WNiP₂ [No. 194], p-type transport by r²SCAN + SOC (remark: The undoped crystal's own electrons and holes change the coefficient by 10 μV/K or more up to 10²¹ per cm³ at 300 K, up to 10²¹ at 600 K and up to 10²¹ at 900 K, and the second set's often at heavier doping and lower temperature too. Those values, of which some even have their sign reversed, hang on the overlap, and on giving electrons and holes the same relaxation time. r2SCAN can close a real gap. HSE06 gives these bands no gap) -> S at carrier concentration 1e+21 cm⁻³ and T = 300 K -3 μV K⁻¹